formula, case, method, remark, result
F_i in a-In-Ga-Zn-O (In:Ga:Zn = 2:1:2), "q = -1, Zn–F–In bridging fluoride, 1.97 Å to Zn and 2.32 Å to In", r²SCAN, a learned potential made the glass, "highest harmonic wavenumber of the defect's atoms, with the host held 355 cm-1; Bader charge of that F -0.80 e"
O-site F dopant in low-density a-InGaZnO₄ (5.24 g/cc), "charge +1, as a fluoride ion, with F bonded to In at 2.11 Å, Zn at 2.25 Å, Zn at 2.28 Å, In at 2.29 Å", r²SCAN, a learned potential made the glass, "highest harmonic wavenumber of the defect's atoms, with the host held 403 cm-1; Bader charge of that F -0.80 e"
O_i in a-In-Ga-Zn-O (In:Ga:Zn = 1:3:6), "charge -2, as an oxide ion, with O bonded to Ga at 1.89 Å, Zn at 1.96 Å, Ga at 1.98 Å, Zn at 2.26 Å", r²SCAN, a learned potential made the glass, "highest harmonic wavenumber of the defect's atoms, with the host held 576 cm-1; Bader charge of that O -1.32 e"
one added water molecule (whole or as two hydroxyls) in amorphous In-Ga oxide (In:Ga = 3:1), "charge 0, as two hydroxyls, with O bonded to Ga at 1.97 Å, In at 2.23 Å, In at 2.63 Å, and O bonded to Ga at 1.91 Å, In at 2.28 Å", r²SCAN, a learned potential made the glass, "highest harmonic wavenumber of the defect's atoms, with the host held 3622 cm-1; mean Bader charge of that O -1.29 e"